Simulation summary

In experiments on PbF2 (Fm-3m), the band gap is 5.0 eV (CaF2 type, approximate). We ran GW (G0W0 from PBE) on β-PbF2 and found that its calculated smallest direct gap is 6.520 eV.
When Ga4TeSe2S (P3m1) is calculated with PBE+D3(BJ), the calculated smallest direct gap is 0.609 eV.